Calculated properties

- pristine cubic TaN(100), distorted, reaction Ta(NMe2)5 → Ta(NMe2)4* + NMe2* (Ta(NMe2)5 = pentakis(dimethylamido)tantalum) at a full inhibitor layer of aniline (bound by aniline → C6H6N* + ½ H2; 3.9 per nm²), less one molecule per cell,, surface cell area 1.54 nm², p = 10 Pa: transition-state theory on rev-vdW-DF2//r2SCAN+rVV10 (remark: not checked against measurements; a product has no bond to the surface, and might desorb; from a constrained structure, not a true saddle; its electronic state is in doubt; the ideal slab's distortion is peculiar to this cell; with estimated vibrations) log10(r_net / s⁻¹) per site at 150 °C, competing reactions neglected -26.2, log10(r_net / s⁻¹) per site at 250 °C, competing reactions neglected -22.2, log10(r_net / s⁻¹) per site at 350 °C, competing reactions neglected -19.6
- clean Cu(111) surface, reaction [C2H3O2]* + Ru(PhEt)(Et-chd) → [C2H3O2]Ru(PhEt)* + Et-chd (Ru(PhEt)(Et-chd) = (1-ethyl-1,4-cyclohexadiene)(ethylbenzene)ruthenium) at a full inhibitor layer of acetic acid (bound by AcOH → C2H3O2* + ½ H2; 6.7 per nm²), less one molecule per cell,, surface cell area 1.48 nm², p = 10 Pa: transition-state theory on r2SCAN+rVV10 (remark: not checked against measurements; from a constrained structure, not a true saddle; the products lie above the transition state; with estimated vibrations) log10(r_net / s⁻¹) per site at 150 °C, competing reactions neglected -15.0, log10(r_net / s⁻¹) per site at 250 °C, competing reactions neglected -11.3, log10(r_net / s⁻¹) per site at 350 °C, competing reactions neglected -8.8
- amorphous HfO2 surface with an OH density of 6.7 nm⁻², reaction O-[C6H12BO2]* + Hf(NMe2)4 → O-Hf(NMe2)3* + [C6H12BO2]NMe2 (Hf(NMe2)4 = tetrakis(dimethylamido)hafnium) at a full inhibitor layer of pinacolborane (bound by HBpin + H* → BC6H12O2* + H2; 3.3 per nm²), surface cell area 1.19 nm², p = 10 Pa: transition-state theory on r2SCAN+rVV10 (remark: not checked against measurements; from a constrained structure, not a true saddle; one patch of a glass that a learned potential made; the final products' energy is unknown; with estimated vibrations) log10(r_net / s⁻¹) per site at 150 °C, competing reactions neglected -80.0, log10(r_net / s⁻¹) per site at 250 °C, competing reactions neglected -66.2, log10(r_net / s⁻¹) per site at 350 °C, competing reactions neglected -56.8
- bare amorphous Al2O3, reaction Ru(tmm)(CO)3 → Ru(tmm)(CO)2* + CO (Ru(tmm)(CO)3 = tricarbonyl(trimethylenemethane)ruthenium) at a full inhibitor layer of aniline (bound by aniline → C6H6N* + H*; 2.7 per nm²), less one molecule per cell,, 1.11 nm² cell, gas at 10 Pa: transition-state theory on HSE06-D3(BJ)//r2SCAN+rVV10 (remark: not checked against measurements; an unconfirmed saddle; one patch of a glass that a learned potential made; with estimated vibrations) log10(r_net / s⁻¹) per site at 150 °C, competing reactions neglected -12.2, log10(r_net / s⁻¹) per site at 250 °C, competing reactions neglected -9.8, log10(r_net / s⁻¹) per site at 350 °C, competing reactions neglected -8.1
- clean Ru(0001) surface, reaction [C2H3O2]* + TiCl4 → Cl* + [C2H3O2]TiCl3* at a full inhibitor layer of acetic acid (bound by AcOH → C2H3O2* + ½ H2; 7.6 per nm²), less one molecule per cell,, surface cell area 1.57 nm², p = 10 Pa: transition-state theory on optB88-vdW//r2SCAN+rVV10 (remark: not checked against measurements; from a constrained structure, not a true saddle; the product can fall back, so it assumes a further step that takes 1 s; with estimated vibrations) log10(r_net / s⁻¹) per site at 150 °C, competing reactions neglected 2.3
- Si(100)-(2×1), with one H on each dimer atom, carrying the product of Si-H* + MoO2Cl2 → Si-MoO2Cl* + HCl (with one of its O inserted into a bond of the surface), reaction MoOCl(μ-O)* + H2 → MoHO(μ-O)* + HCl, 1.18 nm² cell, gas at 10 Pa: transition-state theory on rev-vdW-DF2//r2SCAN+rVV10 (remark: not checked against measurements; a barrierless path may exist; a lower path may exist; a spin crossing wasn't calculated; a structure isn't fully relaxed; the precursor's own reaction is doubtful) log10(r_net / s⁻¹) per site at 150 °C, competing reactions neglected -13.9, log10(r_net / s⁻¹) per site at 250 °C, competing reactions neglected -10.2, log10(r_net / s⁻¹) per site at 350 °C, competing reactions neglected -7.8, log10(r_net / s⁻¹) per site at 450 °C, competing reactions neglected -6.1
- bare TiN(100) slab, reaction SiMe2(nOct)(NMe2) → SiMe2(nOct)* + NMe2* (SiMe2(nOct)(NMe2) = (dimethylamino)dimethyl(octyl)silane), surface cell area 1.78 nm², p = 10 Pa: transition-state theory on r2SCAN+rVV10 (remark: this method missed its lab check on sticking probabilities; crowded by its periodic images; the product can fall back, so it assumes a further step that takes 1 s; with estimated vibrations) log10(r_net / s⁻¹) per site at 150 °C, competing reactions neglected -6.7, log10(r_net / s⁻¹) per site at 250 °C, competing reactions neglected -5.4, log10(r_net / s⁻¹) per site at 350 °C, competing reactions neglected -6.8, log10(r_net / s⁻¹) per site at 450 °C, competing reactions neglected -8.1
- SiOCH, modeled as methylated amorphous SiO2 with 2.8 Si-CH3 and 1.4 OH per nm², reaction O-[C3H9Si]* + Cu(hfac)2 → O-Cu(hfac)* + [C3H9Si]hfac (Cu(hfac)2 = bis(hexafluoroacetylacetonato)copper) at a full inhibitor layer of (dimethylamino)trimethylsilane (bound by SiMe3(NMe2) + H* → SiC3H9* + C2H7N; 0.7 per nm²), surface cell area 1.45 nm², p = 10 Pa: transition-state theory on HSE06-D3(BJ)//r2SCAN+rVV10 (remark: not checked against measurements; an unconfirmed saddle; crowded by its periodic images; one patch of a glass that a learned potential made; the slab may have a lower form; with estimated vibrations) log10(r_net / s⁻¹) per site at 150 °C, competing reactions neglected -18.3, log10(r_net / s⁻¹) per site at 250 °C, competing reactions neglected -15.2, log10(r_net / s⁻¹) per site at 350 °C, competing reactions neglected -13.2
- clean W(110) surface, reaction C6H13S* → C6H13* + S* at a full inhibitor layer of hexanethiol (bound by HexSH → C6H13S* + ½ H2; 6.1 per nm²), 1.48 nm² periodic slab model: transition-state theory on rev-vdW-DF2//r2SCAN+rVV10 (remark: r2SCAN+rVV10 missed its lab check on layers' densities and losses; the loss may only thin the layer; the product can fall back, so it assumes a further step that takes 1 s; the products may lie far above their lowest places; the reference surface relaxed to a lower form; with estimated vibrations) log10(r_net / s⁻¹) per site at 150 °C, competing reactions neglected 1.4, log10(r_net / s⁻¹) per site at 250 °C, competing reactions neglected 1.1, log10(r_net / s⁻¹) per site at 350 °C, competing reactions neglected 0.8, log10(r_net / s⁻¹) per site at 450 °C, competing reactions neglected 0.7
- clean Mo(110) surface, reaction C2H5O* → C2H4 + OH* at a full inhibitor layer of ethanol (bound by EtOH → C2H5O* + ½ H2; 5.9 per nm²), 1.54 nm² periodic slab model: transition-state theory on rev-vdW-DF2//r2SCAN+rVV10 (remark: r2SCAN+rVV10 missed its lab check on layers' densities and losses; the loss may only thin the layer; the reference surface relaxed to a lower form; with estimated vibrations) log10(r_net / s⁻¹) per site at 150 °C, competing reactions neglected -5.5, log10(r_net / s⁻¹) per site at 250 °C, competing reactions neglected -1.8, log10(r_net / s⁻¹) per site at 350 °C, competing reactions neglected 0.7, log10(r_net / s⁻¹) per site at 450 °C, competing reactions neglected 2.4
- bare W2N(001) isostructural with tetragonal β-Mo2N, reaction Ru(EtCp)2 → C14H17Ru* + H* (by C-H scission, on the surface's metal atoms; Ru(EtCp)2 = bis(ethylcyclopentadienyl)ruthenium), surface cell area 1.46 nm², p = 10 Pa: transition-state theory on optB88-vdW//r2SCAN+rVV10 (remark: r2SCAN+rVV10 missed its lab check on sticking probabilities; crowded by its periodic images; its electronic state is in doubt; the adsorbed molecule has a nearly broken bond; the slab has a lower form) log10(r_net / s⁻¹) per site at 150 °C, competing reactions neglected 4.2, log10(r_net / s⁻¹) per site at 250 °C, competing reactions neglected 4.1, log10(r_net / s⁻¹) per site at 350 °C, competing reactions neglected 4.1, log10(r_net / s⁻¹) per site at 450 °C, competing reactions neglected 4.1
- amorphous Si3N4 with 4.3 NH2 and 4.3 NH per nm², carrying the product of N-H* + CoCp2 → N-Co(C5H5)* + CpH, reaction Co(C5H5)* + H2 → CoH(C5H5)* + H* (with that H on an atom that held the fragment), surface cell area 1.16 nm², p = 10 Pa: transition-state theory on rev-vdW-DF2//r2SCAN+rVV10 (remark: not checked against measurements; a bond of the adsorbed molecule is much longer than in the gas; includes a rearrangement of the surface; its edge-sharing tetrahedra may be unusually reactive; one patch of a glass that a learned potential made; the precursor's own reaction is doubtful; the product can fall back, so it assumes a further step that takes 1 s; the reference surface relaxed to a lower form; the slab has a lower form) log10(r_net / s⁻¹) per site at 150 °C, competing reactions neglected -6.6, log10(r_net / s⁻¹) per site at 250 °C, competing reactions neglected -7.3, log10(r_net / s⁻¹) per site at 350 °C, competing reactions neglected -7.9, log10(r_net / s⁻¹) per site at 450 °C, competing reactions neglected -8.3